Crystal; Theory; Remark; Result
Ba3Ca on a ZrO2 substrate; DFT (r2SCAN); "a learned potential made the glass; this method failed a lab check: effective work function on HfO₂"; effective work function 3.57 eV
tetragonal BaTiO3(100) covered by ZrN(100); r2SCAN+rVV10 with HSE06 band edges; this method failed a lab check: a barrier's change between two metals on one substrate; "electron barrier height 0.0439 eV; hole barrier height 3.24 eV"
AlNbO4(110) covered by HoHg(110); r2SCAN+rVV10 with HSE06 band edges; "this method failed a lab check: a barrier's change between two metals on one substrate; 4f levels left out"; "electron barrier height 0.458 eV; hole barrier height 4.66 eV"
RuSi(100)/AgScO2(01-12) stack; r2SCAN+rVV10; -; "work of separation 1.77 J/m2; minimum atom–atom distance between film and substrate 1.77 angstrom; interface dipole barrier 0.614 eV"
CaI2/MoSeTe heterobilayer; HSE06 with r2SCAN's spin-orbit shift; -; "theoretical E_g(bottom layer) 1.59 eV; theoretical E_g(top layer) 4.65 eV"
MgAg(100)/Ta3I7(001) stack; r2SCAN+rVV10; this method failed a lab check: work of separation; work of separation 0.494 J/m2
ScAl3(100)/Ge3N4(10-10) stack, fit 2; r2SCAN+rVV10; -; "minimum atom–atom distance between film and substrate 1.84 angstrom; interface dipole barrier -0.594 eV"
SbPO4 in bilayer form; r2SCAN+rVV10; -; "work of separation 0.471 J/m2; interlayer shear stiffness 47.2 GPa/nm; interlayer distance between facing atomic planes 1.88 angstrom"